DFT results

- La3Ni4Zn7 [C2/m]: r²SCAN interband ε2 (0.5 eV) 94, interband ε2 (0.75 eV) 53, interband ε2 (1 eV) 40, interband ε2 (1.25 eV) 33, interband ε2 (1.5 eV) 28, interband ε2 (2 eV) 21